| Formula | Space group | Case | Functional | Remark | Result |
|---|---|---|---|---|---|
| ilmenite-type NiTiO$_{3}$ | - | - | r2SCAN meta-GGA | - | calculated energy gap 2.13 eV |
| MnInAl2 | I4/mmm | - | r2SCAN meta-GGA | - | total magnetic moment per atom 0.68 μB per atom |
| Cu2CdSnS2Se2 | P1 | P1 order with 50% unlike pairs | DFT-LDA | doubtful: it includes the strain energy of another functional's geometry | ΔE relative to the C2 configuration 12.17 meV/atom |
| tetragonal FeCu$_{8}$ | I4/mmm, No. 139 | - | DFT (PBEsol) | - | ΔH$_{f}$ 0.09 eV per atom |
| monoclinic TiMo$_{4}$Al | C2/m, No. 12 | - | EAM (force field) | - | modulus of rigidity (Hill average) 81.96 GPa; Young's modulus (Voigt–Reuss–Hill average) 212.2 GPa; Poisson's ratio (Hill) 0.294; longitudinal sound velocity v$_{l}$ (polycrystalline) 5.978 km/s; v$_{t}$ (polycrystal) 3.227 km/s; elastic Debye temperature θ$_{D}$ 424.4 K |
| LiBiO2 | P21/m | - | HSE06+D3 | - | lattice parameter a 5.021 Å; lattice parameter b 3.532 Å; c-axis length 6.568 Å; crystal density 7.194 g/cm³; mean nearest-neighbor separation 1.941 Å; ∠(a, c) of the conventional cell 100.7 degrees |
| monoclinic Mg$_{6}$Te$_{5}$Se | C2/m, No. 12 | -3.6% uniaxial strain along [010] | LAK | - | atomic volume 25.5 Å3/atom |
| tetragonal Ta$_{2}$NbMo$_{5}$ | I4/mmm, No. 139 | - | PET-MAD-S 1.6 (machine-learned potential) | - | bulk modulus B$_{0}$ 172 GPa |